With HSE06 on r2SCAN geometries, we obtain for a Ga atom (bonded to 4 O; 3.45 Å from the defect) at an O vacancy holding one H (charge -1; as H on metal; the missing O was bonded to 2 In and 1 Ga; nearest metals Ga at 2.0 Å, In at 2.6 Å, In at 2.9 Å, Ga at 2.9 Å and Zn at 3.3 Å) in low-density a-InGaZnO4 (ρ = 5.53 g/cm³) (remark: such values missed their lab check; a learned potential made the glass; metals trap two of the electrons, and in HSE06 such forms are almost never as stable as charge +1) a gallium-71 quadrupolar coupling C_Q of 10.4 MHz.